- SnGe5N8 (space group No. 216), [001] axis strained uniaxially by -1.6%: GLLB-SC (remark: doubtful) directionally averaged hole effective mass (harmonic mean) 1.015 m0
- Hf3ZrO8 (space group No. 121), [001] axis strained uniaxially by -3%: PW91 (remark: doubtful) directionally averaged hole effective mass (harmonic mean) 1.496 m0
- BiIn3O6 (space group No. 146), under biaxial strain of -1.2% in the (11-20) plane: PW91 (remark: doubtful) directionally averaged hole effective mass (harmonic mean) 2.416 m0
- CdBr2, atomically thin sheet, constrained to the CdCl2 lattice: LDA directionally averaged hole effective mass (harmonic mean) 0.615 m0
- SrI2 (space group No. 225), under biaxial strain of -1.5% in the (001) plane: PBE+D3(BJ) directionally averaged hole effective mass (harmonic mean) 0.565 m0, elastic strain energy 3.677 meV atom⁻¹, average of the two in-plane principal stresses (tension taken as positive) -0.941 GPa
- Sn5S7Se3 (space group No. 156): r2SCAN+D3(BJ) directionally averaged hole effective mass (harmonic mean) 0.588 m0
- PAsO4 (space group No. 63): r2SCAN+D3(BJ)-ATM directionally averaged hole effective mass (harmonic mean) 0.579 m0, shear modulus (VRH average) 49.72 GPa, Hill-averaged Young's modulus 125.7 GPa
- CaZnO2 (space group No. 187): r2SCAN directionally averaged hole effective mass (harmonic mean) 1.147 m0